Calculated properties

Within DFT-r2SCAN, the (11-20) surface of LaFe2Si (R-3m) (6.1 Å film) is found to have a net magnetic moment μ of 1.2 μ_B/atom.
The (100) surface of Fe₇Si (I4/mmm) (3.9 Å thick layer) was studied in DFT (LDA), where its net magnetic moment μ equals 2.0 μ_B/atom.